DFT results

crystal	space group	method	result
Sr2Rh3Pb2	R-3m	r²SCAN	net magnetic moment 0.00 μB/atom
KCrO2	R-3m	GGA-PBE	formation energy -1.76 eV/atom